Computed values

HfO2 (space group Pmn21)
functional: HSE06 hybrid DFT
computed band gap: 5.5 eV
measured: HfO2 (phase not stated): band gap 5.65 eV (indirect)